Simulation summary

A7 antimony(0001), 14.7 Å thin film by GGA-PBEsol -> WF 4.25 eV; vs lab value: Sb (R-3m): work function 4.55 eV (polycrystal, preferred literature value)
Hg1 Mg1 S3 Zn1(112̄0) in P3m1, no. 156, 7.9 Å thin film by HSE06@PBE -> calculated direct band gap 2.861 eV
marcasite-type ruthenium diantimonide(0 1 0), 16.7 Å thin film by r²SCAN -> mean nearest-neighbour (NN) spacing 2.613 Å, slab thickness d between the centres of the outermost atoms 15.44 Å, shortest interatomic distance 2.508 Å
Ge1 Te4 Zr1(1 1 0) in Cmc2₁, no. 36, 11.6 Å thin film by PBE0@PBE -> ionization potential 5.35 eV